{"formula": "hydroxyl-terminated alpha-Al2O3(0001) with 5.1 terminal and 5.1 bridging OH groups per square nanometer", "case": "Hf atom (in C9H24HfN3; bonded to 3 N, and to O of the surface) of the adsorbed product of the step O-H* + Hf(NEtMe)4 → O-Hf(NEtMe)3* + HNEtMe, coverage 0.73 × 10¹⁴ cm⁻²", "xc": "HSE06 ΔSCF on r²SCAN+rVV10 geometries", "remark": "its lab check passed, but had no case like this; its calibration, in a metal, may not carry over; the product may have lower forms; less sure for a transition metal in a compound", "core-level Hf 4f7/2 binding energy (from the vacuum level of the adsorbate-free surface, calibrated to one measured line) [eV]": 19.92}
{"formula": "Ga-site-doped GaSb (F-43m) with 2.7×10²⁰ Sn atoms per cm³ (1.56% of that sublattice)", "case": "non-SOC calculation, ordered array of charge-neutral dopants, undoped r2SCAN+rVV10 cell parameters", "xc": "LAK on r²SCAN geometries", "remark": "not checked against measurements; the sampled k-points may miss some valleys", "Fermi level above the conduction band edge (undoped host with as many electrons in jellium) [eV]": 0.348}
{"formula": "ordered Mg0.5Zn0.5Se", "sg": "No. 115", "case": "Ru_Mg defect, ordered alloy, under the most favorable growth conditions for the defect, Δμ_Ru = 0 eV and Δμ_Mg = -2.12 eV relative to the elemental phases", "xc": "r²SCAN+rVV10 with HSE06 band edges", "remark": "not checked against measurements", "formation energy with Fermi level at valence band top (charge +2) [eV]": 0.46, "formation energy with Fermi level at valence band top (charge +1) [eV]": 1.21, "formation energy with Fermi level at valence band top (charge 0) [eV]": 2.42, "formation energy with Fermi level at valence band top (charge -1) [eV]": 4.72, "formation energy with Fermi level in mid gap [eV]": 2.42}
{"formula": "beta-Ga2O3", "sg": "C2/m", "case": "Ca on Ga's site next to Cl on O's site, charge +1, spin 1/2, on the O site with 3 Ga at a mean 1.91 Å and the Ga site with 6 O at a mean 2.00 Å, about C1 symmetry, nucleus: Cl with 2 Ga at 2.24 to 2.41 Å and 1 Ca at 2.55 Å, part of the defect, 3.39 Å from the atom with the most spin", "xc": "PBEsol on HSE06 geometries", "quadrupole coupling eQVzz/h of ³⁵Cl [MHz]": -20.5, "net spin on the atom (in its Voronoi cell) [electrons]": 0.003}
{"formula": "alpha-cristobalite SiO2 (101) surface carrying 4.9 × 10¹⁴ single silanols/cm²", "case": "band of the bend of OH bonded to B (mixed with the Si-O stretch of O bonded to B and Si; B-O stretch of O bonded to B and Si; the highest in wavenumber of 3 such; one mode per cell) at the reacting site before the step B-O-H* + Hf(NMe2)4 → B-O-Hf(NMe2)3* + HNMe2 (earlier: BCl3 binds at O-H and loses Cl as HCl, then H2O replaces the grafted group's Cl with OH, releasing HCl (twice)), lateral cell size 1.6 nm²", "xc": "rev-vdW-DF2", "remark": "such values missed their lab check in r2SCAN+rVV10", "harmonic wavenumber [cm-1]": 1070}
{"formula": "monoclinic-phase HfO2 (-111), bare prior to replacing O with 2 Cl (0.8 per square nanometre)", "case": "recoil ejection of HfCl2 from the surface, single trajectory, E_recoil = 17.1 eV, HfCl2 with its bridging ligands kicked collectively along the outward normal, 5 Hf–O + 3 Cl–Hf bonds to the surface, Hf depth 1.77 Å below the top atom, cell area 1.31 nm², 0 K, leaving fragment = kicked atoms + ligands still attached − any lost", "xc": "r²SCAN molecular dynamics", "remark": "may be off, as the trajectory didn't conserve energy well", "force pulling the departing fragment back (at 167.02 fs) [eV/Å]": 3.02, "force pulling the departing fragment back (at 238.08 fs) [eV/Å]": 1.38, "force pulling the departing fragment back (at 337.06 fs) [eV/Å]": 0.40, "force pulling the departing fragment back (at 457.06 fs) [eV/Å]": -0.64}
{"formula": "non-crystalline In-Zn oxide of metal composition In:Zn = 1:2", "case": "O atom (neighbours Zn at 2.00 Å (which has 4 O), Zn at 2.01 Å (4 O), Zn at 2.06 Å (4 O), In at 2.06 Å (4 O); 2.26 Å from the defect) at an O vacancy (charge +2; the missing O was bonded to 2 In and 2 Zn; nearest metals Zn at 2.2 Å, In at 2.5 Å, In at 2.6 Å, Zn at 2.7 Å and Zn at 3.1 Å)", "xc": "HSE06 ΔSCF on r²SCAN geometries", "remark": "not checked against measurements; a learned potential made the glass; without the cell's charged background, about 0.2 eV higher per unit of positive charge", "core-level O 1s binding-energy shift (relative to its element's mean in the defect-free film) [eV]": 0.68}
{"formula": "WSi2", "sg": "I4/mmm", "case": "N trapped at a vacancy of Si, N next to 1 Si and 4 W, including the vacancy's formation, N taken from N2 gas, removed Si referred to the pure element", "xc": "r²SCAN", "remark": "not checked against measurements; vacancy energies converge slowly with the cell's size in this crystal", "solution energy (without zero-point energy) [eV]": 3.34, "solution energy (with zero-point energy) [eV]": 3.35}
{"formula": "amorphous InGaZnO4 with a surface OH density of 6.9 nm⁻²", "case": "band of the symmetric Si-Cl stretch of Cl bonded to Si (the 2nd highest in wavenumber of 3 such; one mode per cell) at the reacting site before the step O-Si(SiCl3)Cl2* + H2O → O-Si(SiCl3)Cl(OH)* + HCl (earlier: Si2Cl6 binds at O-H and loses Cl as HCl; SiCl3 = trichlorosilyl), lateral cell size 1.2 nm²", "xc": "r²SCAN+rVV10", "remark": "one small patch, and a learned potential made the glass", "mean length of the stretching bonds [Å]": 2.056, "Cartesian force constant between the bond's two atoms (along the bond) [eV/Å²]": 13.9}
{"formula": "AlRu", "sg": "No. 221", "case": "Ir_Al defect, chemical potentials bounded by the elemental phases or spontaneous vacancy formation, competing compounds not considered", "xc": "optB86b-vdW on r²SCAN geometries", "remark": "not checked against measurements", "solution energy (Ru-rich, Ir from bulk Ir) [eV]": 0.87, "solution energy (Al-rich, Ir from bulk Ir) [eV]": 2.13}
{"formula": "TiSi2", "sg": "No. 70", "case": "Cr_Ti defect, chemical potentials bounded by the elemental phases or spontaneous vacancy formation, competing compounds not considered", "xc": "PBEsol on r²SCAN geometries", "remark": "not checked against measurements", "solution energy (Ti-rich, Cr from bulk Cr) [eV]": 0.93, "solution energy (Si-rich, Cr from bulk Cr) [eV]": -1.08}
{"formula": "non-crystalline In-Zn oxide of metal composition In:Zn = 5:1", "case": "O atom (bonded to 3 In; 4.00 Å from the defect) at an O vacancy holding two H (charge +2; as one H on metal and a hydroxyl; the missing O was bonded to 3 In; nearest metals In at 2.0 Å, In at 2.3 Å, In at 2.7 Å, Zn at 2.8 Å and In at 3.5 Å)", "xc": "r²SCAN", "remark": "not checked against measurements; a learned potential made the glass; without the cell's charged background, about 0.2 eV higher per unit of positive charge; with the core hole its sign may differ", "initial-state O 1s binding-energy shift (relative to its element's mean in the defect-free film) [eV]": 0.31, "initial-state O 1s binding-energy shift (relative to the same atom without the defect) [eV]": 0.25}
{"formula": "non-crystalline In-Ga oxide of metal composition In:Ga = 3:1", "case": "nearest metal to an H on metal at an O vacancy holding two H (charge 0)", "xc": "r²SCAN", "remark": "such values missed their lab check, which had only other elements; a learned potential made the glass", "size of the quadrupole coupling C_Q of ¹¹⁵In (mean over 7 sites where that is In) [MHz]": 183, "size of the quadrupole coupling C_Q of ¹¹⁵In (lowest of 7 sites where that is In) [MHz]": 76, "size of the quadrupole coupling C_Q of ¹¹⁵In (highest of 7 sites where that is In) [MHz]": 241, "scatter (1σ) of the size of the quadrupole coupling C_Q of ¹¹⁵In (over 7 sites where that is In) [MHz]": 57}
{"formula": "Ru", "sg": "P63/mmc", "case": "Ti-P pair (Ti on Ru's site and P on Ru's site), 96-site supercell, 2.78 Å apart, on lattice sites 2.65 Å apart, sharing 2 host neighbours", "xc": "r²SCAN", "shortest P-Ru distance [Å]": 2.54, "displacement of P off the lattice site [Å]": 0.20}
{"formula": "initially bare Si-Co-Si-trilayer-terminated CoSi2(111) after adsorption of 8.2 I per nm²", "case": "removal of one surface atom as Co(g), lateral cell area of 1.10 nm²", "xc": "r²SCAN+rVV10", "remark": "not checked against measurements; an upper bound", "removal energy (at the easiest site found, with any ligands taken from the surface) [eV]": 6.56}
{"formula": "nickel at the Σ3 (110) twist boundary in body-centered cubic molybdenum", "case": "substitutional at the most open Mo site, one solute per 0.84 nm²", "xc": "r²SCAN", "remark": "this method missed its lab check", "segregation energy from a substitutional site in bulk Mo (negative if bound) [eV]": -0.14}